Computed values

Compound & Space group & Method & Result \\
\hline
RbNaBiF$_{6}$ & P$\bar{3}$1c & DFT-r2SCAN & electric field gradient (EFG) V$_{zz}$ at fluorine nuclei 11.2 ×10²¹ V/m²; F quadrupolar asymmetry parameter η$_{Q}$ 0.06 \\
AgCdInS$_{3}$ & Cm & DFT-HSE06 & calculated minimum vertical gap between the valence and conduction bands 1.25 eV; calculated E$_{g}$ (with SOC) 1.24 eV \\
Mg$_{2}$CuGe & P2$_{1}$/m & DFT-r2SCAN & ε″ (interband, 3 eV) 21; ε″ (interband, 5 eV) 5.0 \\
Sr$_{4}$NiSn$_{8}$ & Pmm2 & DFT-r2SCAN & mean Bader charge on strontium atoms 1.32 e; mean Bader charge on nickel atoms -0.57 e; mean Bader charge on tin atoms -0.59 e \\
Sc$_{5}$Sn$_{2}$Sb$_{2}$ & Cmce & DFT-r2SCAN & density of electronic states at ε$_{F}$ 0.57 per eV per atom \\
Pt$_{6}$Ag$_{5}$ & C2/m & DFT-r2SCAN & ε″ (interband, 3 eV) 11; ε″ (interband, 5 eV) 4.8 \\
Mg$_{15}$Cu & P$\bar{6}$m2 & DFT-r2SCAN & ε″ (interband, 3 eV) 2.8; ε″ (interband, 5 eV) 0.60 \\
CdCrO$_{3}$ & P$\bar{1}$ & r²SCAN+U & net magnetization 0.40 μ_B/atom \\
Nd$_{2}$Sb & I4/mmm & r²SCAN+rVV10 & density of electronic states at ε$_{F}$ 0.84 per eV per atom \\
CsLiOs2O8 & C2/m & DFT-r2SCAN & cell volume per atom 17.9 Å³/atom \\
YScNi2Zn & Imm2 & DFT-r2SCAN & unscreened Drude plasma frequency ħω_p 3.96 eV; unscreened plasma energy (minimum over polarisation directions) 2.69 eV; energy of the lowest plasmon mode 13.46 eV; negative of the ratio of the real to the imaginary part of the permittivity at 633 nm 0.10; opaque-surface solar absorptance α$_{sol}$ 41 %; fraction of daylight transmitted by a 10-nm-thick film 26 % \\
SrCdPF & P4/nmm & DFT-r2SCAN & mean Bader charge on strontium atoms 1.63 e; mean Bader charge on cadmium atoms 0.48 e; mean Bader charge on phosphorus atoms -1.24 e; mean Bader charge on fluorine atoms -0.87 e \\